Q: What does r2SCAN+rVV10 give for the removal of one surface atom as RhO2(g) on O/Rh(100) with 13.9 O atoms nm⁻² adsorbed on the originally clean surface (1.15 nm² cell) (remark: not checked against measurements; a rebuilt layer, which a real surface needn't reach; an upper bound; r2SCAN+rVV10's magnetism here may be an artefact)?
A: The removal energy (at the easiest site found, with any ligands taken from the surface) is 5.15 eV.

Task: estimate the RPBE//r2SCAN+rVV10 result for the removal of one surface atom as Al(g) on Al (110) surface, no adsorbates (0.90 nm² cell) (remark: not checked against measurements; an upper bound).
Answer: removal energy (at the easiest site found, with any ligands taken from the surface) 3.27 eV

Task: estimate the r2SCAN+rVV10 result for the removal of one surface atom as H2O(g) on α-quartz SiO2(0001) with 9.7 geminal silanols per nm², after adsorbing 5.6 HF per nm² (1.44 nm² cell) (remark: not checked against measurements; an upper bound).
Answer: removal energy (at the easiest site found, with any ligands taken from the surface) 0.70 eV

Task: estimate the r2SCAN+rVV10 result for the removal of one surface atom as H2O(g) on HCl-modified β-Ga2O3(010) (5.8 HCl nm⁻² adsorbed, hydroxylated starting surface with terminal/bridging OH = 5.8/5.8 nm⁻²) (1.37 nm² cell) (remark: not checked against measurements; a rebuilt layer, which a real surface needn't reach; an upper bound).
Answer: removal energy (at the easiest site found, with any ligands taken from the surface) 1.03 eV

Task: estimate the HSE06//r2SCAN+rVV10 result for the removal of one surface atom as SiF2(g) on silicon (110) surface, fully hydrogen-terminated with one H per top Si atom, after adsorbing 2.4 HF per nm² (1.25 nm² cell) (remark: not checked against measurements; a rebuilt layer, which a real surface needn't reach; an upper bound).
Answer: removal energy (at the easiest site found, with any ligands taken from the surface) 1.71 eV

Task: estimate the RPBE//r2SCAN+rVV10 result for the removal of one surface atom as CuF2(g) on F/Cu(110) with 5.6 F atoms nm⁻² adsorbed on the originally clean surface (0.72 nm² cell) (remark: not checked against measurements; an upper bound).
Answer: removal energy (at the easiest site found, with any ligands taken from the surface) 2.92 eV

Task: estimate the r2SCAN+rVV10 result for the removal of one surface atom as PF3(g) on InP (110) surface, bare before adsorption, with 5.4 × 10¹⁴ F atoms/cm² adsorbed (1.47 nm² cell) (remark: not checked against measurements; a rebuilt layer, which a real surface needn't reach; an upper bound).
Answer: removal energy (at the easiest site found, with any ligands taken from the surface) 3.26 eV

Q: What does RPBE//r2SCAN+rVV10 give for the removal of one surface atom as Ru(g) on RuAl (110) surface, bare before adsorption, with 1.0 × 10¹⁴ N atoms/cm² adsorbed (1.00 nm² cell) (remark: not checked against measurements; an upper bound; r2SCAN+rVV10's magnetism here may be an artefact)?
A: The removal energy (at the easiest site found, with any ligands taken from the surface) is 7.41 eV.

Task: estimate the HSE06//r2SCAN+rVV10 result for the removal of one surface atom as ZnCl2(g) on hydroxylated wurtzite ZnO(0001), with 5.6 bridging OH per nm², after replacing 3.7 OH per nm² by Cl (1.08 nm² cell) (remark: not checked against measurements; an upper bound; the polar slab has an unscreened field).
Answer: removal energy (at the easiest site found, with any ligands taken from the surface) 3.19 eV

Q: What does HSE06//r2SCAN+rVV10 give for the removal of one surface atom as GaF3(g) on fluorine-modified amorphous InGaZnO4 (bare starting surface, 3.4 substitutions/nm², each replacing one O with 2 F) (1.16 nm² cell) (remark: not checked against measurements; a rebuilt layer, which a real surface needn't reach; an upper bound; one patch of a glass that a learned potential made)?
A: The removal energy (at the easiest site found, with any ligands taken from the surface) is 4.29 eV.

Task: estimate the HSE06//r2SCAN+rVV10 result for the removal of one surface atom as H2O(g) on hydroxylated bixbyite Y2O3(111), with 3.1 bridging OH per nm², after adsorbing 2.1 HF per nm² (1.94 nm² cell) (remark: not checked against measurements; an upper bound).
Answer: removal energy (at the easiest site found, with any ligands taken from the surface) 1.33 eV

Q: What does RPBE//r2SCAN+rVV10 give for the removal of one surface atom as WO3(g) on O/W(110) with 21.2 O atoms nm⁻² adsorbed on the originally clean surface (0.85 nm² cell) (remark: not checked against measurements; a rebuilt layer, which a real surface needn't reach; an upper bound; this coverage is unstable against its neighbours, or a lower structure was missed)?
A: The removal energy (at the easiest site found, with any ligands taken from the surface) is 3.59 eV.

Task: estimate the RPBE//r2SCAN+rVV10 result for the removal of one surface atom as MgF2(g) on clean (100) surface of MgO following HF adsorption to a coverage of 2.8 molecules/nm² (1.41 nm² cell) (remark: not checked against measurements; a rebuilt layer, which a real surface needn't reach; an upper bound).
Answer: removal energy (at the easiest site found, with any ligands taken from the surface) 2.91 eV

Q: What does r2SCAN+rVV10 give for the removal of one surface atom as CO2(g) on diamond(100) slab with O surface coverage of 15.8 atoms per square nanometre, built from the bare (2×1) surface with symmetric dimers (1.01 nm² cell) (remark: not checked against measurements; a rebuilt layer, which a real surface needn't reach; an upper bound; r2SCAN+rVV10's magnetism here may be an artefact)?
A: The removal energy (at the easiest site found, with any ligands taken from the surface) is 3.66 eV.

Task: estimate the r2SCAN+rVV10 result for the removal of one surface atom as Pd(g) on initially bare Pd(110), after adsorbing 2.3 Cl per nm² (0.86 nm² cell) (remark: not checked against measurements; an upper bound; its electronic state is in doubt; r2SCAN+rVV10's magnetism here may be an artefact).
Answer: removal energy (at the easiest site found, with any ligands taken from the surface) 4.76 eV

Q: What does HSE06//r2SCAN+rVV10 give for the removal of one surface atom as Ge(g) on O adsorbed on clean Ge(100)-p(2×2) with tilted dimers, 1.6 atoms/nm² (1.28 nm² cell) (remark: not checked against measurements; a rebuilt layer, which a real surface needn't reach; an upper bound)?
A: The removal energy (at the easiest site found, with any ligands taken from the surface) is 4.97 eV.

Task: estimate the RPBE//r2SCAN+rVV10 result for the removal of one surface atom as SiF4(g) on (0001) surface of β-Si3N4 at initial F and NH coverages of 6.0 and 6.0 nm⁻², respectively, after substitution of 3 F for each of 0.7 N atoms per nm² (1.50 nm² cell) (remark: not checked against measurements; a rebuilt layer, which a real surface needn't reach; an upper bound).
Answer: removal energy (at the easiest site found, with any ligands taken from the surface) 2.86 eV

Task: estimate the HSE06//r2SCAN+rVV10 result for the removal of one surface atom as AlCl3(g) on hydroxylated α-Al2O3(0001) (15.3 μ-OH nm⁻²) after adsorbing 4.4 HCl nm⁻² (1.37 nm² cell) (remark: not checked against measurements; an upper bound).
Answer: removal energy (at the easiest site found, with any ligands taken from the surface) 2.77 eV

Task: estimate the HSE06//r2SCAN+rVV10 result for the removal of one surface atom as SiBr(g) on initially bare Si0.5Ge0.5(100), with buckled dimers (p(2×2)), after adsorbing 4.9 Br per nm² (1.23 nm² cell) (remark: not checked against measurements; an upper bound; its electronic state is in doubt; one random arrangement of the alloy).
Answer: removal energy (at the easiest site found, with any ligands taken from the surface) 4.57 eV

Task: estimate the r2SCAN+rVV10 result for the removal of one surface atom as MoCl4(g) on Cl/Mo(110) with 7.2 Cl atoms nm⁻² adsorbed on the originally clean surface (0.84 nm² cell) (remark: not checked against measurements; an upper bound).
Answer: removal energy (at the easiest site found, with any ligands taken from the surface) 9.26 eV

Q: What does RPBE//r2SCAN+rVV10 give for the removal of one surface atom as HfCl4(g) on hydroxylated monoclinic HfO2(001), with 7.6 bridging OH per nm², after replacing 7.6 OH per nm² by Cl (1.05 nm² cell) (remark: not checked against measurements; an upper bound)?
A: The removal energy (at the easiest site found, with any ligands taken from the surface) is -1.36 eV.

Q: What does rev-vdW-DF2//r2SCAN+rVV10 give for the removal of one surface atom as NiCl2(g) on chlorine-modified NiSi(010) (initially bare, 10.6 adsorbed Cl/nm², Pnma indexing with b as the smallest lattice constant) (1.13 nm² cell) (remark: not checked against measurements; a rebuilt layer, which a real surface needn't reach; an upper bound; the starting surface has a lower form)?
A: The removal energy (at the easiest site found, with any ligands taken from the surface) is 4.20 eV.

Task: estimate the RPBE//r2SCAN+rVV10 result for the removal of one surface atom as AlCl3(g) on initially bare AlN(10-10), after replacing 3.2 N per nm² by 3 Cl each (0.93 nm² cell) (remark: not checked against measurements; an upper bound).
Answer: removal energy (at the easiest site found, with any ligands taken from the surface) 1.14 eV

Task: estimate the RPBE//r2SCAN+rVV10 result for the removal of one surface atom as InBr3(g) on (111)-oriented bixbyite In2O3 with 3.4 oxygen atoms per nm² of its clean surface exchanged for bromine at 2 Br per O (1.78 nm² cell) (remark: not checked against measurements; a rebuilt layer, which a real surface needn't reach; an upper bound).
Answer: removal energy (at the easiest site found, with any ligands taken from the surface) 0.61 eV

Q: What does rev-vdW-DF2//r2SCAN+rVV10 give for the removal of one surface atom as ZrF4(g) on initially clean m-ZrO2(-111) with an adsorbed HF density of 3.0 × 10¹⁴ cm⁻² (1.33 nm² cell) (remark: not checked against measurements; a rebuilt layer, which a real surface needn't reach; an upper bound)?
A: The removal energy (at the easiest site found, with any ligands taken from the surface) is 6.27 eV.

Task: estimate the r2SCAN+rVV10 result for the removal of one surface atom as Ir(g) on initially bare Ir(100), after adsorbing 20.4 H per nm² (1.18 nm² cell) (remark: not checked against measurements; an upper bound).
Answer: removal energy (at the easiest site found, with any ligands taken from the surface) 8.84 eV

Task: estimate the HSE06//r2SCAN+rVV10 result for the removal of one surface atom as LaBr3(g) on La2O3 (0001) facet (hexagonal phase, hydroxylated with OH, rearranged) with Br in place of OH at an areal density of 10.0 nm⁻² (1.20 nm² cell) (remark: not checked against measurements; a rebuilt layer, which a real surface needn't reach; an upper bound).
Answer: removal energy (at the easiest site found, with any ligands taken from the surface) 3.06 eV

Task: estimate the rev-vdW-DF2//r2SCAN+rVV10 result for the removal of one surface atom as SnF4(g) on fluorinated rutile SnO2(110), with 4.7 terminal F and 4.7 bridging F per nm², after replacing 2.3 O per nm² by 2 F each (1.29 nm² cell) (remark: not checked against measurements; a rebuilt layer, which a real surface needn't reach; an upper bound; sensitive to the slab's thickness).
Answer: removal energy (at the easiest site found, with any ligands taken from the surface) 1.81 eV

Task: estimate the HSE06//r2SCAN+rVV10 result for the removal of one surface atom as H2O(g) on hydroxyl-terminated anatase TiO2(001) (4.7 μ1-OH nm⁻²) after HF adsorption at 1.6 nm⁻² (1.28 nm² cell) (remark: not checked against measurements; a rebuilt layer, which a real surface needn't reach; an upper bound).
Answer: removal energy (at the easiest site found, with any ligands taken from the surface) 0.85 eV

Q: What does rev-vdW-DF2//r2SCAN+rVV10 give for the removal of one surface atom as Ti(g) on initially bare TiN(100), after replacing 11.2 N per nm² by 2 O each (0.71 nm² cell) (remark: not checked against measurements; a rebuilt layer, which a real surface needn't reach; an upper bound)?
A: The removal energy (at the easiest site found, with any ligands taken from the surface) is 8.49 eV.